Simulation summary

RuCd8Sn7Sb8As8 [#1] by r2SCAN+rVV10 => volume 30.4 Å^3/atom
Tb3InC [#221] by r²SCAN => bulk modulus B 82 GPa
ordered BeSe0.5S0.5 [#115], (1 1 2) facet by r²SCAN => E_surf 0.60 J/m²
ScNbNi2Sn2 [#122] by r²SCAN => net magnetic moment μ 0.00 μB/atom
ScNiP [#62] by r²SCAN => density 5.39 g/cm³, energy relative to competing phases -68 meV per atom, cohesive energy 5.30 eV atom⁻¹, density of states at the Fermi level 0.05 per eV per atom
ferberite (FeWO4) [P2/c] by r2SCAN+rVV10 => net magnetic moment μ 0.00 μB/atom
calcium metagermanate perovskite [#62], (1 1 1) facet by DD-RSH-CAM, as a correction to r2SCAN (remark: from the mean of two faces 0.5 eV apart; about 1.1 eV more on a face of like energy) => E_vac − E_VBM (DD-RSH-CAM) 7.76 eV, DD-RSH-CAM electron affinity 2.44 eV
SrMg2Ga2N4 [Cm] by r²SCAN => bulk modulus B 129 GPa
Ba2InSe4 [#14] by r2SCAN+rVV10 => density 5.30 g/cm³, energy relative to competing phases 2 meV per atom, cohesive energy 4.23 eV atom⁻¹
YAg3Te3 [#148] by r2SCAN+rVV10, without spin-orbit coupling, over all directions => electron band mass 0.36 mₑ
Cu2CdSnTe4 [#121], (1 0 2) facet, slab: large by BEEF-vdW, on RPBE's structures (remark: relaxed again to a volume 9% larger than its try's) => adsorption energy ΔE_S calculated with the BEEF-vdW functional 0.14 eV
MnGe2Se4 [#62], (1 0 0) facet by r²SCAN => valence band maximum below the vacuum level 4.99 eV